Simulation summary

crystal & symmetry & functional & formation energy [eV/atom] & experiment \\
\hline
ThTeSe$_2$ & P2$_1$/m, no. 11 & vdW-DF-cx & -1.26 & - \\
SiS$_2$ & P4$_2$/nmc, no. 137 & r2SCAN+rVV10 & -0.70 & SiS2 (Ibam): formation enthalpy -250.6 kJ/mol (298 K) \\